Computed values

N_O in amorphous In-Ga oxide (In:Ga = 2:1), at an O site originally bonded to In at 2.12 Å, In at 2.15 Å, In at 2.24 Å, In at 2.26 Å by r²SCAN (remark: a learned potential made the glass; not checked against measurements, and a related check on crystals missed; a single hole may be bound too weakly; one site in one model) -> effective U of the defect -0.07 eV
the aqueous cleavage of the In-O bond of In(OH)2(H2O)-OIn(OH)2(H2O) (a cluster model of In2O3) by H2PO4⁻, 3 further explicit waters, etchant at 1 mol/L, an alternative to the lowest path found, a path on which the metal first binds the new group by PBE0-D3(BJ)/SMD//B3LYP-D4 (remark: this method missed its lab check; rough, as a constrained structure stands in for a saddle; the metal has fewer neighbors than in many solids, so may react far more easily than its film; the metal may hold too few waters; ωB97M-V's barriers on metals are below measured ones; forms with a further bridge, which can be much lower, were left out) -> Gibbs free energy barrier at 25 °C (largest rise from the reactants or any preceding minimum) 43.3 kJ/mol
fourth transition state in the aqueous cleavage of the Si-N bond of SiF3-N(SiH3)2 (a cluster model of silicon nitride) by HF with HCl, 3 further explicit waters, etchant at 1 mol/L, its parts already together, associative path; at this point: Si-N breaks by B3LYP-D4/C-PCM -> length of the Si–N bond to the leaving group 3.467 Å, imaginary-mode frequency ν$_{i}$ (magnitude) 45 cm-1
trigonal Al$_{3}$Ni$_{2}$ in P-3m1, hydrogen interstitial migration, no tunneling, in the fastest direction, nearly isotropic, under 1 bar of H2, as if the solution stayed dilute and no compound formed by r2SCAN+rVV10 + harmonic transition-state theory on rescaled r2SCAN geometries and vibrations (remark: not checked against measurements) -> log₁₀[Φ/(atoms m⁻¹ s⁻¹)] at 100 °C 6.3, log₁₀[Φ/(atoms m⁻¹ s⁻¹)] at 400 °C 12.2, log₁₀[Φ/(atoms m⁻¹ s⁻¹)] at 800 °C 15.0
amorphous HfO2 with 6.7 OH per nm², reaction O-H* + Ru(EtCp)(dmpd) → O-Ru(dmpd)* + EtCpH (Ru(EtCp)(dmpd) = (2,4-dimethylpentadienyl)(ethylcyclopentadienyl)ruthenium), 1.19 nm² cell, gas at 10 Pa by transition-state theory on rev-vdW-DF2//r2SCAN+rVV10 (remark: this method missed its lab check on sticking probabilities; crowded by its periodic images; one patch of a glass that a learned potential made; with estimated vibrations) -> lg(r$_{net}$ / s⁻¹) per site, competing pathways excluded, T = 150 °C -12.4, lg(r$_{net}$ / s⁻¹) per site, competing pathways excluded, T = 250 °C -10.4, lg(r$_{net}$ / s⁻¹) per site, competing pathways excluded, T = 350 °C -9.1, lg(r$_{net}$ / s⁻¹) per site, competing pathways excluded, T = 450 °C -8.1
pair of neutral Y and Hg atoms in vacuum, lowest electronic state found, relative to the separate atoms by scalar-relativistic PBE0 (remark: not checked against measurements) -> V(r = 2.4 Å) 1.136 eV, V(r = 2.6 Å) 0.347 eV, V(r = 2.8 Å) -0.019 eV, V(r = 3 Å) -0.169 eV
antisite Si (Ir site, 0.8 Å deep) in Si-terminated IrSi(011), axes b < a < c by r2SCAN+rVV10 on rescaled rev-vdW-DF2 geometries (remark: the same calculation in rev-vdW-DF2 missed its lab check on pure metals; metastable, as the impurity lies lower away from the site; reference state: a whole plane shifted sideways, so it may depend on the slab's size) -> impurity segregation energy, E(this site) − E(same site type 3.5 Å deep) -0.41 eV
AuCu3-type LuPt$_{3}$, r2SCAN structure by PBEsol + Boltzmann transport with a constant mean free path (remark: not checked against measurements) -> transverse orbital magnetoresistance ratio averaged over three axes for field times mean free path of 100 T nm 0.88 %, transverse orbital magnetoresistance ratio averaged over three axes for field times mean free path of 1000 T nm 27 %, longitudinal orbital magnetoresistance Δρ/ρ at Bℓ = 100 T nm, averaged over three axes 0.60 %, longitudinal orbital magnetoresistance Δρ/ρ at Bℓ = 1000 T nm, averaged over three axes 22 %
PF$_{2}$O/Pt(111) by RPBE//rev-vdW-DF2 (remark: the same calculation in rev-vdW-DF2 missed its lab check) -> E$_{form}$ using H$_{2}$O, PH$_{3}$, HF and H$_{2}$ gases as references -1.47 eV
wurtzite GaN in P6$_{3}$mc, hydrogen–boron complex (H$_{\mathrm{i}}$–B$_{\mathrm{Ga}}$), charge +1, Cs symmetry, local vibrational mode: the 3rd highest of 13 by r²SCAN -> deuterium isotopic shift Δν in the harmonic approximation (D substituted for the defect H) -11.0 cm-1, harmonic isotopic frequency ratio ω_H/ω$_{D}$ (D substituted for the H atom of the defect) 1.012, harmonic vibrational frequency shift on substituting ¹⁰B for the defect's ¹¹B 28.5 cm-1
ZrSi2 in Cmcm, interstitial H by RPBE + defect scattering theory (remark: not checked against measurements) -> isotropic average of the dilute-limit defect resistivity per at.% 4.08 μΩ cm per at.%
reaction HCl* → Cl* + H* on Si-terminated C54-TiSi2(111) precovered with 7.3 Cl per nm², 1.36 nm² cell by rev-vdW-DF2 (remark: this method missed its lab check on clean surfaces' barriers; the surface itself rearranges; the layer rearranges into a lower form than its reference; the layer has a lower arrangement that the search missed; counts from the reactant's rearranged layer; the top may be too high, as its layer is in a higher form than the reactant's; may include a further rebuilding of the surface) -> activation barrier relative to the adsorbed reactant 0.27 eV
hydrogenated amorphous silicon carbon nitride (SiCN:H) with 39 at.% H (model composition Si$_{36}$N$_{22}$C$_{28}$H$_{54}$), reaction Si-H + CH3OH → Si-OCH3 + H2 of one molecule with one Si-H bond, at one 1.5 Å bond picked as typical, with the attacked Si bonded to 1 H, 1 N and 2 C, and the leaving H to 1 Si by PBE0-D3(BJ) on r2SCAN+rVV10 geometries (remark: not checked against measurements; the glass is a bond-switching model) -> energy of the pre-reaction complex relative to the gas-phase molecule and the bare glass -0.58 eV
interstitial oxygen at the (10-12) twin boundary in TaN (WC structure type), one solute atom per 0.69 nm² by r²SCAN (remark: not checked against measurements) -> segregation energy for the energetically preferred site, interstitial solute in bulk TaN as reference (negative = stable segregation) -3.31 eV
adsorbate-free Mo(110) surface, ordered monolayer of the carboxylic acid C12H24O3 (R-COOH → RCOO* + ½ H2, R = 11-hydroxyundecyl), 3.58 molecules per nm², 1 per cell by rev-vdW-DF2 (remark: this kind of calculation missed its lab check; such tilts were far too large; a carboxylate has bent over, and binds through its carbon too) -> angle between the chain axis and the surface normal 52 degrees
gas-phase abstraction from ZnCl$_{2}$ by SiCl$_{3}$ to form ZnCl and SiCl$_{4}$ by transition-state theory with Eckart tunneling on PW6B95-D3(BJ)//ωB97X-D3(BJ) -> log10 k$_{HPL}$ at 100 °C (k in cm³/molecule/s) -15.2, log10 k$_{HPL}$ at 200 °C (k in cm³/molecule/s) -14.9, log10 k$_{HPL}$ at 300 °C (k in cm³/molecule/s) -14.7, log10 k$_{HPL}$ at 400 °C (k in cm³/molecule/s) -14.5